DFT results

DFT (PBEsol) predicts that Au1 Cl2 I1 Rb4 [P2/m] has a B$_{0}$ of 13 GPa. PET-OMAD-S (machine-learned potential) gives Al4 As2 N1 P1 [P-4m2] a B$_{0}$ of 89 GPa.